Simulation summary

wurtzite AlN with Ca on 12.5% of the cation sites and Zr on 12.5% of the cation sites, stress-free, one quasi-random Al36Ca6Zr6N48 cell, single domain by r2SCAN (remark: not checked against measurements) → piezoelectric constant e33 1.92 C/m², piezoelectric constant e31 -0.65 C/m², piezoelectric constant e15 -0.28 C/m², piezoelectric constant e31,f of a clamped film -1.56 C/m²